First-principles data

tetragonal Co3Pt4Ni (I4/mmm, No. 139), (100) surface plane, thickness t = 5.7 Å by HSE06 (remark: doubtful: it includes the strain energy of another functional's geometry) -> surface energy per unit area 1.9 J/m2
monoclinic Pd4Au3Sn2 (C2/m, No. 12), (010) surface plane, thickness t = 4.1 Å by WC (remark: doubtful: it includes the strain energy of another functional's geometry) -> surface energy per unit area 1.4 J/m2
Pb4SnSeTe4 (R-3m), (11-20) surface, 9.0 Å film by PET-OMat-S (machine-learned potential) -> surface energy per unit area 0.2 J/m2
hexagonal MgSn5 (P-62m, No. 189), (10-10) surface plane, thickness t = 4.9 Å by rev-vdW-DF2 (remark: doubtful: it includes the strain energy of another functional's geometry) -> surface energy per unit area 0.4 J/m2
cubic ZrAu2Ga (Fm-3m, No. 225), (110) surface plane, thickness t = 9.3 Å by GAM -> surface energy per unit area 1.0 J/m2
tetragonal Pd2ZnIn2 (P4/mbm, No. 127), (100) surface plane, thickness t = 10.3 Å by PBEsol -> surface energy per unit area 1.5 J/m2
CrAl12 (Im-3), (001) surface, 11.2 Å film by rMS-RPBEl (remark: doubtful: it includes the strain energy of another functional's geometry) -> surface energy per unit area 1.2 J/m2
tetragonal CaAu2Si2 (I4/mmm, No. 139), (100) surface plane, thickness t = 10.8 Å by PET-OMat-S (machine-learned potential) -> surface energy per unit area 0.8 J/m2
orthorhombic Nb2CuSi2 (Immm, No. 71), (100) surface plane, thickness t = 7.3 Å by vdW-DF3-opt1 (remark: doubtful: it includes the strain energy of another functional's geometry) -> surface energy per unit area 2.6 J/m2
Zr6PdIn (I4/mmm), (100) surface, 11.0 Å film by r2SCAN -> surface energy per unit area 1.6 J/m2
TiTaMo2 (Cmcm), (001) surface, 4.5 Å film by HSE12 (remark: doubtful: it includes the strain energy of another functional's geometry) -> surface energy per unit area 2.8 J/m2
orthorhombic Zr5FePt2 (Pbam, No. 55), (010) surface plane, thickness t = 10.3 Å by r2SCAN -> surface energy per unit area 1.7 J/m2
InP (P42/mnm), (100) surface, 14.3 Å film by r2SCAN -> surface energy per unit area 0.5 J/m2 [lab value: InP (F-43m): surface energy 0.86 J/m² (single crystal, (110) face, indentation bend fracture)]
hexagonal V2SiN2S2 (P-6m2, No. 187), (11-20) surface plane, thickness t = 7.5 Å by LDA (remark: doubtful: it includes the strain energy of another functional's geometry) -> surface energy per unit area 2.0 J/m2
tetragonal PtNi2Ga (I-4m2, No. 119), (100) surface plane, thickness t = 7.5 Å by r2SCAN -> surface energy per unit area 2.0 J/m2
tetragonal SrSc4Zn5 (P4/mmm, No. 123), (110) surface plane, thickness t = 9.6 Å by PBEsol -> surface energy per unit area 1.2 J/m2
tetragonal CaRhCoP2 (I-4m2, No. 119), (100) surface plane, thickness t = 3.9 Å by r2SCAN (remark: doubtful: it includes the strain energy of another functional's geometry) -> surface energy per unit area 1.4 J/m2
cubic TaSn (P2_13, No. 198), (001) surface plane, thickness t = 13.5 Å by optB88-vdW -> surface energy per unit area 1.2 J/m2
monoclinic Ba4PtP (C2/c, No. 15), (001) surface plane, thickness t = 12.7 Å by HSE06 (remark: doubtful: it includes the strain energy of another functional's geometry) -> surface energy per unit area 0.3 J/m2
SrS2 (C2/c), (010) surface, 4.5 Å film by r2SCAN+rVV10 -> surface energy per unit area 0.8 J/m2
TiCoGeSi (Pmn21), (100) surface, 5.7 Å film by SevenNet-0 (machine-learned potential) -> surface energy per unit area 1.2 J/m2
tetragonal IrIn5 (I4/mcm, No. 140), (100) surface plane, thickness t = 10.6 Å by PBEsol -> surface energy per unit area 0.7 J/m2
hexagonal UIrAl (P-62m, No. 189), (10-10) surface plane, thickness t = 11.8 Å by MACE-MPA-0 (machine-learned potential) -> surface energy per unit area 1.7 J/m2
tetragonal In2SbBi (I-42d, No. 122), (110) surface plane, thickness t = 7.0 Å by PBEsol -> surface energy per unit area 0.4 J/m2
orthorhombic Cd2OSe (Cmc2_1, No. 36), (100) surface plane, thickness t = 7.5 Å by HSE06 (remark: doubtful: it includes the strain energy of another functional's geometry) -> surface energy per unit area 0.3 J/m2
tetragonal Nb6WPd (I4/mmm, No. 139), (100) surface plane, thickness t = 9.2 Å by MACE-MPA-0 (machine-learned potential) -> surface energy per unit area 2.1 J/m2
orthorhombic Zr2Al3 (Fdd2, No. 43), (100) surface plane, thickness t = 9.6 Å by PET-OMat-S (machine-learned potential) -> surface energy per unit area 1.7 J/m2
hexagonal AgAuAl2O4 (P-6m2, No. 187), (11-20) surface plane, thickness t = 7.2 Å by SevenNet-l3i5 (machine-learned potential) -> surface energy per unit area 1.1 J/m2
orthorhombic Pb2HgF6 (Immm, No. 71), (001) surface plane, thickness t = 12.2 Å by r2SCAN -> surface energy per unit area 0.3 J/m2
EuIrSn2 (Cmcm), (010) surface, 5.5 Å film by r2SCAN (remark: doubtful: it includes the strain energy of another functional's geometry) -> surface energy per unit area 0.8 J/m2
tetragonal Zr4AlAs (P4/mcc, No. 124), (101) surface plane, thickness t = 4.2 Å by HSE06 (remark: doubtful: it includes the strain energy of another functional's geometry) -> surface energy per unit area 1.8 J/m2
tetragonal Mg5Zn4 (I4/mmm, No. 139), (100) surface plane, thickness t = 17.5 Å by PET-MAD-S 1.6 (machine-learned potential) -> surface energy per unit area 0.8 J/m2